SevenNet-0 (machine-learned potential) gives CsCl-type PdMn(110) surface (17.4 Å film) (remark: not the ground state) a surface energy γ of 1.08 J/m².
BLYP gives the (110) surface of osbornite (TiN) (7.5 Å film) (remark: doubtful: it includes the strain energy of another functional's geometry) a surface energy γ of 2.30 J/m².
LAK gives zinc-blende GaP(110) surface (9.6 Å film) (remark: doubtful: it includes the strain energy of another functional's geometry) a surface energy γ of 0.93 J/m². As measured, it has a surface energy of 1.9 J/m² (zinc-blende, (110) face).
GGA-PBEsol predicts that hexagonal close-packed Ni(0001) surface (6.1 Å film) (remark: doubtful: it includes the strain energy of another functional's geometry) has a surface energy γ of 2.24 J/m². When Ni (Fm-3m) is measured, the mean surface energy is 1.86 J/m² (in ultra high vacuum or helium).
PET-OMAD-S (machine-learned potential) gives the (110) surface of TiTaSi$_{4}$ (titanium tantalum silicide) in F222 (8.3 Å film) a surface energy γ of 2.62 J/m².
GGA-PBEsol gives the (11-20) surface of InGaAlP$_{3}$ (indium gallium aluminum phosphide) in P3m1 (5.9 Å film) a surface energy γ of 0.85 J/m².
MACE-MPA-0 (machine-learned potential) gives the (110) surface of zinc-blende InAs in F-43m (17.2 Å film) a surface energy γ of 0.47 J/m². Experimentally, it has a surface energy of 0.43 J/m² (single crystal, (110) face, indentation).
LDA gives the (11-20) surface of ZnSnN$_{2}$ (zinc tin nitride) in R3m (5.1 Å film) a surface energy γ of 1.71 J/m².
LDA predicts that Na3As-type Na$_{3}$P(0001) surface (13.2 Å film) has a surface energy γ of 0.44 J/m².
CHGNet 0.3.0+D3(BJ) (machine-learned potential) gives the (11-20) surface of MgZnO$_{2}$ (magnesium zinc oxide) in R-3m (7.6 Å film) a surface energy γ of 1.95 J/m².
GGA-PBE gives Nb$_{4}$PBr(110) surface in P4mm (9.5 Å film) a surface energy γ of 1.03 J/m².
PET-OMat-S (machine-learned potential) predicts that GeSi$_{2}$N$_{4}$(010) surface in P2$_{1}$/m (6.0 Å film) has a surface energy γ of 2.33 J/m².
r²SCAN gives Zn$_{4}$MgS$_{4}$Se(11-20) surface in R3m (5.8 Å film) a surface energy γ of 0.56 J/m².
GGA-PBEsol predicts that the (10-11) surface of AuAg in R-3m (7.5 Å film) (remark: doubtful: it includes the strain energy of another functional's geometry) has a surface energy γ of 1.40 J/m².
r²SCAN+rVV10+SOC predicts that the (11-20) surface of SrPbCl$_{4}$ (strontium lead chloride) in R-3m (5.0 Å film) (remark: doubtful: it includes the strain energy of another functional's geometry) has a surface energy γ of 0.26 J/m².
GGA-PBEsol gives the (010) surface of CoNiSi2 in Pmc21 (23.0 Å film) a surface energy γ of 3.32 J/m².
WC gives the (001) surface of naquite (FeSi) (11.1 Å film) (remark: doubtful: it includes the strain energy of another functional's geometry) a surface energy γ of 2.59 J/m².
PET-OMAD-S (machine-learned potential) gives GeSi$_{4}$C(010) surface in Imm2 (7.3 Å film) a surface energy γ of 1.32 J/m².
r²SCAN predicts that the (111) surface of Ba$_{2}$Si (barium silicide) in Fm-3m (13.9 Å film) has a surface energy γ of 0.34 J/m².
GGA-PBE gives the (001) surface of δ′-Ti2N in I41/amd (8.8 Å film) (remark: doubtful: it includes the strain energy of another functional's geometry) a surface energy γ of 1.85 J/m².
CHGNet 0.3.0 (machine-learned potential) gives L12 SnPd$_{3}$(111) surface (9.2 Å film) a surface energy γ of 0.64 J/m².
EAM (force field) gives bcc Ta(110) surface (7.0 Å film) a surface energy γ of 1.96 J/m². In the lab, Ta (bcc, Im-3m) shows a mean surface energy of 2.9 J/m² (value for 0 K).
GGA-PBEsol gives the (001) surface of HfTiO$_{4}$ (hafnium titanium oxide) in P2/c (5.1 Å film) (remark: doubtful: it includes the strain energy of another functional's geometry) a surface energy γ of 1.28 J/m².
r²SCAN predicts that the (100) surface of Cs5Sr2Sb3 in I4/mmm (11.7 Å film) (remark: doubtful: it includes the strain energy of another functional's geometry) has a surface energy γ of 0.28 J/m².
GGA-PBE predicts that MnP-type PtSi(100) surface (11.2 Å film) (remark: doubtful: it includes the strain energy of another functional's geometry) has a surface energy γ of 1.47 J/m².
r²SCAN+D3(BJ) predicts that the (100) surface of Ga$_{2}$Te$_{5}$ (gallium telluride) in I4/m (7.9 Å film) (remark: doubtful: it includes the strain energy of another functional's geometry) has a surface energy γ of 0.30 J/m².
GGA-PBEsol gives the (010) surface of AlGa$_{3}$N$_{4}$ (aluminum gallium nitride) in Cm (4.7 Å film) a surface energy γ of 2.10 J/m².
MACE-MPA-0 (machine-learned potential) predicts that the (110) surface of TiRuO4 in I41md (6.9 Å film) has a surface energy γ of 0.95 J/m².
GGA-PBEsol predicts that the (10-11) surface of NbCo$_{6}$Ge$_{6}$ (niobium cobalt germanide) in P6/mmm (11.2 Å film) has a surface energy γ of 1.84 J/m².
GGA-PBE predicts that K$_{6}$Cl$_{5}$Br(110) surface in P2/m (11.8 Å film) has a surface energy γ of 0.37 J/m².
r²SCAN predicts that the (11-20) surface of In4NPAs2 in R3m (6.1 Å film) (remark: doubtful: it includes the strain energy of another functional's geometry) has a surface energy γ of 0.55 J/m².
GGA-PBE gives the (11-20) surface of TaWN$_{2}$ (tantalum tungsten nitride) in P-6m2 (5.8 Å film) a surface energy γ of 2.16 J/m².